crystal & method & remark & result \\
\hline
BaMg$_{2}$As$_{2}$(0001)/Ga$_{4}$GeO$_{8}$(20$\bar{1}$) heterointerface & r2SCAN+rVV10 with HSE06 band edges & - & valence band discontinuity ΔE$_{v}$ (positive if higher in the film) 4.61 eV; conduction band discontinuity ΔE$_{c}$ (positive if higher in the film) 1.94 eV \\
monolayer WSSe stacked on monolayer PtSSe & r2SCAN+rVV10 with HSE06 band edges & - & conduction band discontinuity ΔE$_{c}$ (positive if higher in the top layer) 0.536 eV \\
monolayer MoSe$_{2}$ stacked on monolayer GeSe & r2SCAN+rVV10 with HSE06 band edges & this method failed a lab check: barrier for holes & valence band discontinuity ΔE$_{v}$ (positive if higher in the bottom layer) 0.577 eV \\
rhombohedral GeTe(11$\bar{2}$0)/ZrSiO$_{4}$(100) heterointerface & r2SCAN+rVV10 with HSE06 band edges & - & valence band discontinuity ΔE$_{v}$ (positive if higher in the film) 4.39 eV; conduction band discontinuity ΔE$_{c}$ (positive if higher in the film) -1.39 eV \\
NbCr$_{2}$ contact to α-Ga$_{2}$O$_{3}$(0001) & DFT-r2SCAN & - & interface energy E$_{int}$ -1.61 J/m2 \\
crystalline WZrN$_{2}$ on ZrO$_{2}$, with 7 interfacial O atoms per nm² & r2SCAN with HSE06 band edges & a learned potential made the glass; doubtful & p-type Schottky barrier 3.442 eV \\
Cs$_{2}$S$_{3}$(010)/CaGeN$_{2}$(001) stack & r2SCAN+rVV10 & - & work of interfacial separation 0.62 J/m2; d$_{min}$ (film–substrate) 2.50 Å; interfacial dipole -2.20 eV \\
C2/m As2Te3(100) on I4/mmm SnF4(001) & r2SCAN+rVV10 & - & work of interfacial separation 0.22 J/m2; d$_{min}$ (film–substrate) 3.06 Å; interfacial dipole -2.12 eV \\
Ti$_{5}$Si$_{3}$ contact to H-terminated diamond(100) & DFT-r2SCAN & - & interface energy E$_{int}$ 2.35 J/m2 \\
TiCoSb(110)/zinc-blende BN(110) heterointerface & r2SCAN+rVV10 with HSE06 band edges & - & valence band discontinuity ΔE$_{v}$ (positive if higher in the film) 1.81 eV; conduction band discontinuity ΔE$_{c}$ (positive if higher in the film) -2.59 eV \\
ScNiSi contact to AlGaN$_{2}$(0001) & DFT-r2SCAN & - & interface energy E$_{int}$ 0.43 J/m2 \\
W$_{5}$Si$_{3}$(101)/Nb$_{6}$C$_{5}$(11$\bar{1}$) stack & r2SCAN+rVV10 & - & work of interfacial separation 4.87 J/m2; d$_{min}$ (film–substrate) 2.06 Å; Φ(film) − Φ(substrate) 0.78 eV \\
crystalline Ti$_{3}$Al on ZrO$_{2}$, with 2 interfacial O atoms per nm² & DFT-r2SCAN & a learned potential made the glass; this method failed its lab check & gate electrode EWF 3.645 eV \\
NiSb contact to ZnO(000$\bar{1}$) & DFT-r2SCAN & - & interface energy E$_{int}$ 1.14 J/m2 \\
Fm-3m Ar(100) on I4/mmm Sr3Ti2O7(001) & r2SCAN+rVV10 with HSE06 band edges & - & valence band discontinuity ΔE$_{v}$ (positive if higher in the film) -6.31 eV; conduction band discontinuity ΔE$_{c}$ (positive if higher in the film) 0.65 eV \\
Zr$_{2}$Cu contact to diamond(100) & r2SCAN with HSE06 band edges & this method failed its lab check & n-type Schottky barrier 4.00 eV; p-type Schottky barrier 1.30 eV \\